Simulation summary

| crystal | symmetry | method | result |
|---|---|---|---|
| FeIrSi | P-62m | r2SCAN | largest atomic magnetic moment 2.94 μB; saturation magnetisation μ_0M_s 0.85 T; modulus of the electron spin polarization P(E_F) 63 %; energy advantage of parallel spin alignment over the best alternative arrangement 62 meV per magnetic atom |
| CoCsO2 | F-43m, no. 216 | r2SCAN+U | calculated E_g^dir 1.59 eV |
| NiThP | I4_1md, no. 109 | BEEF-vdW | calculated band gap E_g 0.0 eV |
| N3S4Cl | Cmcm, no. 63 | r2SCAN | calculated band gap E_g 1.8 eV |
| Cs5I4Br | Immm | a learned potential, harmonic, on a structure that the potential relaxed and DFT didn't | lowest zone-center optical phonon frequency (MLIP, imaginary shown as negative) 13 cm^-1; maximum phonon frequency at Γ from a machine-learned interatomic potential (no NAC) 89 cm^-1; lowest phonon frequency at cell-doubling wavevectors from a machine-learning potential (negative if imaginary) -4 cm^-1; MLIP maximum phonon frequency 100 cm^-1 |
| Cr2NaO4 | C2/m, no. 12 | PBE | E_form -1.9 eV atom⁻¹ |
| Li5SCl3 | P3m1, no. 156 | HSE06 | calculated E_g^dir 5.00 eV |
| ilmenite CdTiO3 | R-3 | r2SCANh | magnetization M 0.0 μ_B/atom |